## bare anatase TiO2(101), surface O atom (bonded to 3 Ti, and to Mo of the adsorbate; 0.1 Å below the adsorbate-free surface's top heavy atom) beside intact adsorbed MoF6, coverage 0.86 per nm²
HSE06 ΔSCF on r²SCAN+rVV10 geometries results
remark: its lab check passed, but had no case like this; at best metastable, as a reacted form is lower
O 1s BE (vs. E_vac of the adsorbate-free surface, one-point calibration to experiment): 536.62 eV
ΔBE(O 1s) vs. the substrate peak: 0.98 eV

## hydroxylated wurtzite ZnO(0001) surface with 5.6 OH per nm² in bridge sites, O atom (in C2H3O2; bonded to C, and to Zn of the surface; one of 2 alike) of the adsorbed product of the step OH* + AcOH → OAc* + H2O, adsorption density 0.92 nm⁻²
PBEsol ΔSCF on r²SCAN+rVV10 geometries results
remark: the slab has an unscreened polarization field; the slab's own field lowers the top's lines by roughly 0.2 eV against the substrate's; the product may have lower forms
O 1s BE (vs. E_vac of the adsorbate-free surface, one-point calibration to experiment): 535.13 eV
ΔBE(O 1s) vs. the substrate peak: 1.61 eV

## hydroxylated β-Ga2O3(010) (5.8 terminal OH/nm², 5.8 bridging OH/nm²), surface O atom (bonded to 2 Ga, and to Ga of the adsorbate; 1.8 Å below the adsorbate-free surface's top heavy atom) beside the adsorbed product of the step O-GaMe2* + O3 → O-GaMe(OOOMe)* (earlier: GaMe3 binds at O-H and loses Me as CH4), adsorption density 0.73 nm⁻²
PBEsol ΔSCF on r²SCAN+rVV10 geometries results
remark: its lab check passed, but had no case like this; the product may have lower forms
O 1s BE (vs. E_vac of the adsorbate-free surface, one-point calibration to experiment): 536.21 eV
ΔBE(O 1s) vs. the substrate peak: 0.44 eV

## hydroxylated monoclinic (-111) HfO2 with surface densities of 2.3 × 10¹⁴ cm⁻² terminal OH, 2.3 × 10¹⁴ cm⁻² bridging OH and 2.3 × 10¹⁴ cm⁻² H2O, O atom (bonded to C; accepting 2 H bonds from O) of intact adsorbed hexafluoroacetylacetone (enol), adsorption density 0.76 nm⁻²
r²SCAN ΔSCF on r²SCAN+rVV10 geometries results
remark: its lab check passed, but had no case like this; at best metastable, as a reacted form is lower; a bond of the surface opens
O 1s BE (vs. E_vac of the adsorbate-free surface, one-point calibration to experiment): 536.37 eV
ΔBE(O 1s) vs. the substrate peak: 1.63 eV
O 1s core-level shift excluding final-state screening, relative to the same line of the substrate: 0.76 eV
final-state (screening) contribution to the O 1s binding energy shift from the substrate line: 0.87 eV